First-principles data

formula, symmetry, method, energy of mixing from MgGa2HfO6 and MgAl2HfO6 in the R3 structure [meV/atom]
HfGaAlMgO6, "R3, #146", HSE06, 4.592